TiPd8 [I4/mmm], (001) surface, 5.8 Å film / MS-PBEl / near-Fermi-level density of states (DOS, window half-width ≈ 0.2 eV): 0.880 states/eV per atom